{"formula": "prereaction adduct in the vapor-phase silylation RhCl(CO)2 + Si2H6 → Rh(SiH3)(CO)2 + SiH3Cl", "case": "singlet state", "xc": "ωB97X-D3(BJ)", "entropy difference ΔS vs. free reactants (298 K, 1 bar) [J/(mol K)]": -158.0, "length of the additional Rh-H bond between the two reactants [Å]": 1.70, "Mayer bond order (MBO) of the additional Rh–H bond linking the reactants": 0.40, "Hirshfeld partial charge summed over the first reactant's atoms [e]": -0.02}
{"formula": "reactant adduct in the vapor-phase ligand-exchange step SiH(CH3)3 + BH3 → SiH2(CH3)2 + BH2CH3", "case": "singlet state", "xc": "ωB97X-D3(BJ)", "entropy difference ΔS vs. free reactants (298 K, 1 bar) [J/(mol K)]": -132.8, "length of the additional Si-B bond between the two reactants [Å]": 2.23, "Mayer bond order (MBO) of the additional Si–B bond linking the reactants": 0.33, "length of the additional H-B bond between the two reactants [Å]": 1.28, "Mayer bond order (MBO) of the additional H–B bond linking the reactants": 0.45, "Hirshfeld partial charge summed over the first reactant's atoms [e]": 0.25}
{"formula": "the reactant complex of the gas-phase oxidative addition NiCl2 + H2O → NiH(OH)Cl2", "case": "triplet", "xc": "ωB97X-D3(BJ)", "entropy difference ΔS vs. free reactants (298 K, 1 bar) [J/(mol K)]": -112.9, "Hirshfeld partial charge summed over the first reactant's atoms [e]": -0.23, "α minus β electron population on the first reactant's atoms": 1.94}
{"formula": "the product complex of the gas-phase reaction HCl + Si(OCH3)(OSiH3)3 → CH3OH + SiCl(OSiH3)3", "case": "singlet; second reactant: a molecular model of a methoxy group; surface modeled: silica", "xc": "ωB97X-D3(BJ)", "entropy difference ΔS vs. free reactants (298 K, 1 bar) [J/(mol K)]": -146.5, "Hirshfeld partial charge summed over the first reactant's atoms [e]": 0.05}
{"formula": "an intermediate of the gas-phase ligand exchange BBr3 + AlH3 → BHBr2 + AlH2Br", "case": "singlet, with both the old and the new bonds", "xc": "ωB97X-D3(BJ)", "entropy difference ΔS vs. free reactants (298 K, 1 bar) [J/(mol K)]": -137.8, "length of the additional B-Al bond between the two reactants [Å]": 2.50, "Mayer bond order (MBO) of the additional B–Al bond linking the reactants": 0.19, "Hirshfeld partial charge summed over the first reactant's atoms [e]": -0.11}
{"formula": "product complex of the gas-phase abstraction WH2Cp2 + OH → WHCp2 + H2O", "case": "spin-1/2 state", "xc": "ωB97X-D3(BJ)", "entropy difference ΔS vs. free reactants (298 K, 1 bar) [J/(mol K)]": -101.2, "Hirshfeld partial charge summed over the first reactant's atoms [e]": 0.19, "α minus β electron population on the first reactant's atoms": 1.00}
{"formula": "post-reaction complex of the ligand exchange MoCl4 + AlH(CH3)2 → MoHCl3 + Al(CH3)2Cl in the gas phase", "case": "triplet state", "xc": "ωB97X-D3(BJ)", "entropy difference ΔS vs. free reactants (298 K, 1 bar) [J/(mol K)]": -162.2, "length of the additional Cl-Al bond between the two reactants [Å]": 2.34, "Mayer bond order (MBO) of the additional Cl–Al bond linking the reactants": 0.50, "Hirshfeld partial charge summed over the first reactant's atoms [e]": 0.00, "α minus β electron population on the first reactant's atoms": 1.98}
{"formula": "reactant complex of the gas-phase ligand exchange SiH3N(CH3)2 + AlH3 → SiH4 + AlH2(N(CH3)2)", "case": "singlet state", "xc": "ωB97X-D3(BJ)", "entropy difference ΔS vs. free reactants (298 K, 1 bar) [J/(mol K)]": -156.1, "Hirshfeld partial charge summed over the first reactant's atoms [e]": 0.30}
{"formula": "the reactant complex of the gas-phase ligand exchange Rh(CH2CHCHCH2)Cp + Al(CH3)3 → Rh(CH2CHCHCH2)(CH3) + Al(CH3)2Cp", "case": "singlet", "xc": "ωB97X-D3(BJ)", "entropy difference ΔS vs. free reactants (298 K, 1 bar) [J/(mol K)]": -188.4, "length of the additional Rh-Al bond between the two reactants [Å]": 2.84, "Mayer bond order (MBO) of the additional Rh–Al bond linking the reactants": 0.14, "Hirshfeld partial charge summed over the first reactant's atoms [e]": 0.34}
{"formula": "reactant complex of the gas-phase abstraction Cu(iPr-amd) + OH → Cu(CH3CH(CH3)NC(CH2)NCH(CH3)CH3) + H2O", "case": "doublet; iPr-amd: N,N'-diisopropylacetamidinate", "xc": "ωB97X-D3(BJ)", "entropy difference ΔS vs. free reactants (298 K, 1 bar) [J/(mol K)]": -138.6, "length of the additional Cu-O bond between the two reactants [Å]": 1.78, "Mayer bond order (MBO) of the additional Cu–O bond linking the reactants": 1.06, "Hirshfeld partial charge summed over the first reactant's atoms [e]": 0.38, "α minus β electron population on the first reactant's atoms": 0.84}
{"formula": "reactant complex (RC) for the insertion reaction Al(CH3)2Cl + SiCl2 → Al(SiCl2CH3)(CH3)Cl in the gas phase", "case": "singlet state", "xc": "ωB97X-D3(BJ)", "entropy difference ΔS vs. free reactants (298 K, 1 bar) [J/(mol K)]": -176.9, "length of the additional Al-Cl bond between the two reactants [Å]": 2.31, "Mayer bond order (MBO) of the additional Al–Cl bond linking the reactants": 0.60, "length of the additional Cl-Si bond between the two reactants [Å]": 2.33, "Mayer bond order (MBO) of the additional Cl–Si bond linking the reactants": 0.68, "Hirshfeld partial charge summed over the first reactant's atoms [e]": 0.00}
{"formula": "the reactant complex of the gas-phase oxidative addition IrCl(CO)2 + SiH2Cl2 → IrH(SiHCl2)Cl(CO)2", "case": "singlet", "xc": "ωB97X-D3(BJ)", "entropy difference ΔS vs. free reactants (298 K, 1 bar) [J/(mol K)]": -174.9, "length of the additional Ir-Cl bond between the two reactants [Å]": 2.43, "Mayer bond order (MBO) of the additional Ir–Cl bond linking the reactants": 0.39, "length of the additional Cl-Si bond between the two reactants [Å]": 2.86, "Mayer bond order (MBO) of the additional Cl–Si bond linking the reactants": 0.23, "Hirshfeld partial charge summed over the first reactant's atoms [e]": -0.13}
{"formula": "the reactant complex of the gas-phase reaction Al(CH3CH(CH3)O)(CH3)2 + Si(NH2)4 → Al(NHSi(NH2)3)(CH3)2 + CH3CH(CH3)OH", "case": "singlet; second reactant: a molecular model of an amino group; surface modeled: silicon nitride", "xc": "ωB97X-D3(BJ)", "entropy difference ΔS vs. free reactants (298 K, 1 bar) [J/(mol K)]": -203.0, "length of the additional Al-N bond between the two reactants [Å]": 2.05, "Mayer bond order (MBO) of the additional Al–N bond linking the reactants": 0.55, "Hirshfeld partial charge summed over the first reactant's atoms [e]": -0.25}
{"formula": "complex formed between SiCl(CH3)3 and HOSiH2OSiH2OH in the gas phase before they react to yield Si(CH3)3(OSiH2OSiH2OH) and HCl", "case": "singlet; second reactant: a molecular model of a pair of neighbouring silanols; surface modeled: silica", "xc": "ωB97X-D3(BJ)", "entropy difference ΔS vs. free reactants (298 K, 1 bar) [J/(mol K)]": -161.8, "Hirshfeld partial charge summed over the first reactant's atoms [e]": 0.10}
{"formula": "intermediate of the gas-phase protolysis PtCl2(CO)2 + CH3CH(CH3)OH → Pt(CH3CH(CH3)O)Cl(CO)2 + HCl", "case": "S = 0, reacting bonds present: only the original H-O and the newly formed Pt-O", "xc": "ωB97X-D3(BJ)", "entropy difference ΔS vs. free reactants (298 K, 1 bar) [J/(mol K)]": -179.5, "Hirshfeld partial charge summed over the first reactant's atoms [e]": -0.15}
{"formula": "intermediate of the gas-phase silylation WH2Cp2 + SiH4 → WH2(SiH3)Cp + CpH", "case": "S = 0, its only reacting bonds being the original W–C and the newly formed W–Si", "xc": "ωB97X-D3(BJ)", "entropy difference ΔS vs. free reactants (298 K, 1 bar) [J/(mol K)]": -129.4, "length of the additional W-H bond between the two reactants [Å]": 1.69, "Mayer bond order (MBO) of the additional W–H bond linking the reactants": 0.87, "H–Si bond length for the shorter additional bond between the two reactants [Å]": 2.00, "H-Si Mayer bond index for the shorter of the additional bonds between the reactant fragments": 0.23, "H···Si separation in the longer of the additional bonds joining the reactants [Å]": 2.10}
{"formula": "reactant complex (RC) for the insertion reaction GeH4 + GeH2 → GeH3GeH3 in the gas phase", "case": "singlet state", "xc": "ωB97X-D3(BJ)", "entropy difference ΔS vs. free reactants (298 K, 1 bar) [J/(mol K)]": -113.4, "Hirshfeld partial charge summed over the first reactant's atoms [e]": 0.13}
{"formula": "the reactant complex of the gas-phase ligand exchange AlH(CH3)2 + SiH2Cl2 → Al(CH3)2Cl + SiH3Cl", "case": "singlet", "xc": "ωB97X-D3(BJ)", "entropy difference ΔS vs. free reactants (298 K, 1 bar) [J/(mol K)]": -151.3, "Hirshfeld partial charge summed over the first reactant's atoms [e]": -0.13}
{"formula": "the reactant complex of the gas-phase ligand exchange MoO2Cl2 + BH3 → MoH(O)2Cl + BH2Cl", "case": "singlet", "xc": "ωB97X-D3(BJ)", "entropy difference ΔS vs. free reactants (298 K, 1 bar) [J/(mol K)]": -145.5, "length of the additional Mo-B bond between the two reactants [Å]": 2.39, "Mayer bond order (MBO) of the additional Mo–B bond linking the reactants": 0.28, "length of the additional O-B bond between the two reactants [Å]": 1.47, "Mayer bond order (MBO) of the additional O–B bond linking the reactants": 0.83, "Hirshfeld partial charge summed over the first reactant's atoms [e]": 0.09}
{"formula": "reactant complex of the gas-phase protolysis Ni(tmeda)Cl2 + HCOOH → Ni(tmeda)(HCOO)Cl + HCl", "case": "triplet; tmeda: tetramethylethylenediamine", "xc": "ωB97X-D3(BJ)", "entropy difference ΔS vs. free reactants (298 K, 1 bar) [J/(mol K)]": -174.2, "Hirshfeld partial charge summed over the first reactant's atoms [e]": -0.05, "α minus β electron population on the first reactant's atoms": 1.96}
{"formula": "reactant complex of the gas-phase ligand exchange Rh(acac)3 + AlH3 → RhH(acac)2 + AlH2(acac)", "case": "singlet; acac: acetylacetonate", "xc": "ωB97X-D3(BJ)", "entropy difference ΔS vs. free reactants (298 K, 1 bar) [J/(mol K)]": -147.3, "Hirshfeld partial charge summed over the first reactant's atoms [e]": 0.35}
{"formula": "the reactant complex of the gas-phase abstraction Al(C2H5)3 + CH3 → Al(CH3CH)(C2H5)2 + CH4", "case": "doublet", "xc": "ωB97X-D3(BJ)", "entropy difference ΔS vs. free reactants (298 K, 1 bar) [J/(mol K)]": -127.3, "length of the additional Al-C bond between the two reactants [Å]": 2.47, "Mayer bond order (MBO) of the additional Al–C bond linking the reactants": 0.39, "Hirshfeld partial charge summed over the first reactant's atoms [e]": -0.17, "α minus β electron population on the first reactant's atoms": 0.18}
{"formula": "intermediate of the gas-phase ligand exchange Cu(dmap)2 + BH3 → CuH(dmap) + BH2OCH(CH2N(CH3)2)(CH3)", "case": "doublet, with both the old and the new bonds; dmap: 1-dimethylamino-2-propoxide", "xc": "ωB97X-D3(BJ)", "entropy difference ΔS vs. free reactants (298 K, 1 bar) [J/(mol K)]": -162.6, "length of the additional Cu-B bond between the two reactants [Å]": 2.41, "Mayer bond order (MBO) of the additional Cu–B bond linking the reactants": 0.23, "Hirshfeld partial charge summed over the first reactant's atoms [e]": 0.36, "α minus β electron population on the first reactant's atoms": 0.93}
{"formula": "intermediate of the gas-phase ligand exchange Ru(MeCp)2 + AlH3 → RuH(MeCp) + AlH2(MeCp)", "case": "in the singlet state, with the new bonds and those yet to be cleaved", "xc": "ωB97X-D3(BJ)", "entropy difference ΔS vs. free reactants (298 K, 1 bar) [J/(mol K)]": -152.1, "length of the additional Ru-Al bond between the two reactants [Å]": 2.38, "Mayer bond order (MBO) of the additional Ru–Al bond linking the reactants": 0.58, "length of the additional Ru-H bond between the two reactants [Å]": 1.69, "Mayer bond order (MBO) of the additional Ru–H bond linking the reactants": 0.46, "Hirshfeld partial charge summed over the first reactant's atoms [e]": 0.00}